First-principles data

[ωB97X-D3(BJ)] gaseous InMe2I⁺, doublet, cation of: iododimethylindium: central atom–ligand distance d(In–C) = 2.097 Å, In–I separation = 2.959 Å, C–In–C interatomic angle = 164 deg, C–In–I angle = 98 deg
[PBEsol ΔSCF on r2SCAN+rVV10 geometries] 0.25 ML O(hcp)/Ru(0001)-(2×2), C atom (bonded to 3 H and C) of intact adsorbed acetic acid, coverage 0.99 per nm² (remark: the hole is probably overscreened in this small cell): C 1s BE (vs. EF, one-point calibration to experiment) = 285.60 eV
[HSE06 on r2SCAN geometries] amorphous phase of InGaZnO4 (270 K/ps quench), Ga atom (bonded to 5 O; to 4 O without the defect; 2.44 Å from the defect) at an O vacancy holding two H (charge +2; as one H on metal and a hydroxyl; the missing O was bonded to 2 In and 2 Zn; nearest metals Zn at 1.7 Å, Zn at 1.9 Å, In at 2.9 Å, In at 3.4 Å and Ga at 3.5 Å) (remark: such values missed their lab check; a learned potential made the glass; includes a lasting rearrangement of the glass): ⁷¹Ga C_Q = 14.4 MHz
[r2SCAN+rVV10] fluorinated β-Ga2O3(010), with 2.9 terminal F and 8.7 bridging F per nm², etch step *GaF2 + HF(g) → *GaF2-F + H (on 1 F) (HF splitting its H-F bond), at a site with one Ga that starts bonded to F at 1.75, F at 1.99, O at 1.87, O at 1.87 and O at 2.05 Å, 1.37 nm² cell (remark: the path only exchanges a proton, and ends with the molecule whole; the surface is metastable, as it has a lower form): theoretical electronic gap of the thin slab model with surface-bound products, counting surface states = 3.27 eV
[DFT (r2SCAN)] polar orthorhombic (Pca21) ZrO2 with Ba on 3.12% of the cation sites and compensating vacancies on 1.56% of the O sites, (111) film at -3% biaxial strain, one quasi-random Zr31BaO63 cell (remark: not checked against measurements): εr^S (static, mean) = 25.2, ε⊥ (static, normal to the film plane, fixed strain) = 27.2, average ion-clamped dielectric constant ε∞ = 5.02, clamped static relative permittivity along a (long axis) = 20.9, static dielectric constant along b at fixed strain = 24.7, static dielectric constant along the polar c axis at fixed strain = 29.9
[r2SCAN with HSE06 band edges] ferroelectric LiTaO3, C substituting for O (CO), in the growth that favours it most, with chemical potentials relative to the elements of 0 eV for C and -3.96 eV for O (remark: not checked against measurements): E_form at the VBM (q = -2) = 11.26 eV
[RPBE + Boltzmann transport] 6R-CaSi2 in No. 166 (remark: the same calculation in r2SCAN missed its lab check): phonon-limited electrical resistivity along a at 373 K = 38.9 μΩ·cm, ρc(373 K), phonon-limited = 38.7 μΩ·cm, phonon-limited electrical resistivity at 373 K, averaged over directions = 38.9 μΩ·cm
[HSE06 (relaxed in HSE06)] N_O defect in a-In-Ga-Zn-O with a cation ratio of In:Ga:Zn = 2:1:1, at an O site originally bonded to Zn at 1.98 Å, In at 2.07 Å, In at 2.15 Å, In at 2.28 Å (remark: a learned potential made the glass; not checked against measurements, and a related check on crystals missed; the RPA puts such levels lower in energy; one site in one model): Ec − ε(-1/+1) = 0.62 eV
[DFT (r2SCAN)] a-InGaO (In:Ga = 1:1), In atom (with a share of the trapped electrons; neighbours O at 2.09, 2.18, 2.24 and 2.36 Å; nearest metal In at 2.98 Å; 1.72 Å from the defect) at an O vacancy (charge 0; the missing O was bonded to 3 In; nearest metals In at 1.7 Å, In at 1.9 Å, In at 2.6 Å, Ga at 3.4 Å and Ga at 3.5 Å) (remark: not checked against measurements; a learned potential made the glass; with the core hole its sign may differ): initial-state In 1s binding energy relative to the average for indium in the defect-free film = 0.39 eV, initial-state In 1s core-level shift (CLS) from the same atom's binding energy in the pristine structure = 0.48 eV
[B2GP-PLYP-D3(BJ)//ωB97X-D3(BJ)] gas-phase dissociation MoCp(OMe) → MoCp + OCH3 (remark: not checked against measurements): bond dissociation energy at 0 K = 5.13 eV
[DFT (r2SCAN)] a-GaZnO (Ga:Zn = 1:2), Zn atom (bonded to 4 O; 3.26 Å from the defect) at interstitial H (charge -1; as a hydroxyl; nearest metals Zn at 2.5 Å, Zn at 2.7 Å, Zn at 2.8 Å, Ga at 2.9 Å and Ga at 3.0 Å) (remark: such values missed their lab check; a learned potential made the glass; it may ionize in a larger cell; metals trap two of the electrons, and in HSE06 such forms are almost never as stable as charge +1): C_Q(⁶⁷Zn) = 23.2 MHz, EFG tensor asymmetry = 0.75
[r2SCAN+rVV10] hydrogenated amorphous silicon carbonitride (a-SiCN:H, 21 at.% H, Si46N32C26H28 cell), one NO molecule, at one cell's lowest site, centred 2.16 Å from the nearest atom of the undisturbed glass, closest contact O to H 2.21 Å, at rest (remark: the glass is a bond-switching model; the search can miss sites where the gas takes an electron or reacts; for the intact gas, which may also react with the glass): highest harmonic eigenfrequency of the guest with the glass immobilised = 1860 1/cm, 2nd highest harmonic normal-mode frequency of the gas species with the glass network fixed = 210 1/cm, 3rd highest harmonic vibrational wavenumber of the guest in the rigid glass = 170 1/cm, 4th highest guest harmonic frequency in the frozen-host approximation = 150 1/cm, 5th highest guest harmonic frequency in the frozen-host approximation = 120 1/cm, 6th highest guest harmonic frequency in the frozen-host approximation = 100 1/cm
[DD-PBE0 on HSE06 geometries] monoclinic HfO2 in No. 14, Sn substituting for Hf (SnHf), charge +1, spin 1/2, about C1 symmetry, nucleus: Sn with 7 O at 2.03 to 2.33 Å, part of the defect, 2.16 Å from the atom with the most spin (remark: the isotropic part lacks core polarization): isotropic ¹¹⁹Sn hyperfine coupling constant A_iso = 125 MHz, anisotropic part (A∥ − a)/2 of the ¹¹⁹Sn hyperfine interaction = 4.82 MHz
[HSE06 on r2SCAN geometries] amorphous In-Ga-Zn oxide (In:Ga:Zn = 2:3:1), Ga atom (neighbours O at 1.81, 1.82 and 1.83 Å; nearest metal Ga at 2.75 Å; 1.76 Å from the defect) at an O vacancy (charge +1; the missing O was bonded to 2 Ga and 1 Zn; nearest metals Ga at 1.8 Å, Ga at 1.8 Å, Zn at 2.7 Å, Ga at 3.5 Å and Zn at 3.5 Å) (remark: a learned potential made the glass; this form is never the stable one in HSE06): s-like net spin within the atom's PAW radius = 0.036 electrons, atomic p spin population (PAW sphere) = 0.079 electrons, net spin of d character in the atom's projector augmented-wave sphere = 0.016 electrons
[transition-state theory on HSE06-D3(BJ)//r2SCAN+rVV10] β-phase Si3N4(0001) with surface group densities of 6.0 nm⁻² (NH2) and 6.0 nm⁻² (NH), reaction N-H* + N-SiH3* → (N)2SiH2* + H2 (later ligand exchange; following N-H* + SiH3(NiPr2) → N-SiH3* + HNiPr2; the grafted Si is bonded to one NH of the surface), 1.50 nm² cell (remark: r2SCAN+rVV10 missed its lab check on barriers): decadic logarithm of the kinetic constant for passing over the barrier, k in s⁻¹, at 100 °C = -16.7, decadic logarithm of the kinetic constant for passing over the barrier, k in s⁻¹, at 200 °C = -10.8, decadic logarithm of the kinetic constant for passing over the barrier, k in s⁻¹, at 300 °C = -6.9, decadic logarithm of the kinetic constant for passing over the barrier, k in s⁻¹, at 400 °C = -4.2
[DFT-PBEsol] Al-substituted rutile TiO2 (8-f.u. supercell, 2 Al_Ti, 1 oxygen vacancy), lowest arrangement found, (001) film at +1% biaxial strain, space group Cm, the ideal rutile cell's axes a ≤ b (remark: the same calculation in PBEsol on the r2SCAN+rVV10 structure missed its lab check): optical dielectric constant along the a axis = 5.41, optical dielectric constant along the b axis = 5.41, optical permittivity ε∞ along c = 6.43
[r2SCAN+rVV10] polar orthorhombic (Pca21) Hf0.5Zr0.5O2 with Ce on 25% of the cation sites, stress-free, one quasi-random Hf12Zr12Ce8O64 cell: εr^S (static, mean) = 29.5, clamped static relative permittivity along a (long axis) = 24.1, static dielectric constant along b at fixed strain = 29.0, static dielectric constant along the polar c axis at fixed strain = 35.4
[binary-encounter-Bethe (BEB) theory on Hartree-Fock orbitals with an ωB97M-V threshold] gaseous InCl3(PMe3), name: trichloro(trimethylphosphine)indium (remark: not checked against measurements): Maxwellian electron-impact ionization rate coefficient at Te = 2 eV = 4.4e-16 m³/s, Maxwellian electron-impact ionization rate coefficient at Te = 3 eV = 4.1e-15 m³/s, Maxwellian electron-impact ionization rate coefficient at Te = 5 eV = 2.9e-14 m³/s, Maxwellian electron-impact ionization rate coefficient at Te = 10 eV = 1.6e-13 m³/s
[CCSD(T)//ωB97X-D3(BJ)] gaseous SnH3(NH2), name: amidotrihydridotin (remark: not checked against measurements): IP_vert = 9.60 eV, adiabatic ionization potential = 8.82 eV
[scalar-relativistic r2SCAN] an isolated pair of neutral Mg and Bi atoms, lowest electronic state found: energy of the second-lowest electron configuration found relative to the lowest at r = 0.4 Å = 0.83 eV, energy of the second-lowest electron configuration found relative to the lowest at r = 0.45 Å = 0.54 eV, energy of the second-lowest electron configuration found relative to the lowest at r = 0.5 Å = 0.49 eV, energy of the second-lowest electron configuration found relative to the lowest at r = 1 Å = 0.95 eV, energy of the second-lowest electron configuration found relative to the lowest at r = 1.1 Å = 0.59 eV, energy of the second-lowest electron configuration found relative to the lowest at r = 1.2 Å = 0.37 eV
[detailed balance with unit sticking on rev-vdW-DF2] H2O adsorbed at the (011) face of PtSi with Si termination (axis convention b < a < c) (remark: this method missed its lab check on binding energies): common logarithm of the desorption rate coefficient k_des in s⁻¹ at 200 °C = 10.4, common logarithm of the desorption rate coefficient k_des in s⁻¹ at 300 °C = 11.2, common logarithm of the desorption rate coefficient k_des in s⁻¹ at 400 °C = 11.7
[r2SCAN+rVV10] a-Ta2O5 (4.7 OH/nm²), MoO2Cl2 adsorbed on a full inhibitor layer of trimethoxy(propyl)silane (bound by Si(nPr)(OMe)3 + H* → SiC5H13O2* + CH4O; 1.6 per nm²), 1.27 nm² cell (remark: not checked against measurements; one patch of a glass that a learned potential made; the slab has a lower form): E_ads of the molecule (negative = bound) = -0.98 eV
[r2SCAN-D4//ωB97X-D3(BJ)] gas-phase dissociation Si(OMe)3(OAc) → Si(OMe)3 + OAc (remark: not checked against measurements): bond dissociation energy at 0 K = 4.91 eV
[r2SCAN+rVV10] B2H6 adsorbate on a clean AlN(10-10) substrate, coverage 1.08 per nm², intact (remark: at best metastable, as a reacted form is lower in r2SCAN+rVV10): shortest bond from adsorbate H to surface Al = 1.96 Å, largest change in d(B–H) from the free to the adsorbed molecule = 0.031 Å